formula, space group, case, functional, remark, result
monoclinic ordered GaSe0.875S0.125, Cm, "2D form, layer count 1", DFT-LDA, doubtful: it includes the strain energy of another functional's geometry, formation energy -0.6 eV per atom
monoclinic BeBr2, C2/c, "Be-site B (B_Be), 1-in-10 replacement", PET-OMat-S (machine-learned potential), doubtful: it includes the strain energy of another functional's geometry, substitution energy 4.5 eV